When gaseous Ge(SiH3)3⁺ (singlet, cation of: tris(silyl)germanium) is calculated with ωB97X-D3(BJ), the Ge-Si distance (center to ligand) is 2.388 Å and the Si-Ge-Si angle is 120 degrees. When Zr on Mo's site at the 1/2⟨111⟩ 71° mixed dislocation in Mo in Im-3m (Burgers vector 1/2⟨111⟩, line along ⟨111⟩, glide plane (110), one defect per 8.1 Å of line) is calculated with DFT-PBEsol, the distance from Zr to its nearest atom (at the core) is 2.76 Å, the Löwdin charge of Zr (at the core) is -0.02 e, the distance of its best site from the core's centre is 2.3 Å and the excess Voronoi volume of its best site in the clean core is 12.4 %. When an O atom (bonded to 2 In and 1 Ga at 1.86 to 2.14 Å) in amorphous InGaZnO4 (a-InGaZnO4) (pristine, quenched model 8) is calculated with HSE06 on r²SCAN geometries (remark: such values missed their lab check; a learned potential made the glass), the quadrupole coupling C_Q of ¹⁷O is 4.55 MHz. We ran HISS on Te_O in alpha-quartz SiO2 (total spin moment of 1 μB in the +3 charge state and 2 μB in the +2 charge state) (remark: it has rearranged away from the named sites; an unsure charge correction) and found that its mass-weighted displacement ΔQ between the charge states (+3/+2) is 8.28 amu^½ Å and its largest displacement of an atom between the charge states (+3/+2) is 0.59 Å.